A B interstitial (B_i) in monoclinic BiSbTe3 in #10 (ordered alloy) was studied in HSE06 hybrid DFT (remark: a lower state may be missing; a further charge may be stable; this method missed its lab check), where its lowest charge state that is stable equals 0.00 e.
Within DD-RSH-CAM, Hf replacing La (Hf_La) in cubic lanthanum(III) oxide (Wyckoff 8a site, 6-fold coordinated by O, mean neighbour distance 2.45 Å) (remark: this method missed its lab check) is found to have a lowest charge state that is stable of 0.00 e.
Within HSE06 hybrid DFT, K on Al's site in MgAl2O4 spinel in Fd-3m is found to have a lowest charge state that is stable of -2 e.
Within HSE06 hybrid DFT, Ni replacing Mg (Ni_Mg) in tetragonal MgZnSe2 in #115 (ordered alloy) (remark: this method missed its lab check) is found to have a lowest charge state that is stable of -1 e.